Calculated properties

strontium cobalt palladium phosphide SrCoPdP2 (space group Cmme) by DFT-r2SCAN → maximum local moment m_max 1.14 Bohr magnetons, μ_0M_s 0.18 T, absolute value of the spin polarization at E_F 12 %, energetic preference for ferromagnetism over the lowest-lying alternative ordering 5.5 meV per magnetic atom